First-principles data

crystal  system  functional  nearest Ru neighbor distance of the Hf solute [Å]  Bader charge of the Hf solute [e]  Hirshfeld magnetic moment on the Hf solute atom [μ_B]  site volume of the Hf solute from Voronoi tessellation [Å3]
Hf-doped (11-21)[1-100] symmetric tilt GB in hcp Ru  preferred segregation site, areal solute density 1/0.84 nm⁻²  r2SCAN meta-GGA  2.61  1.61  0.00  14.7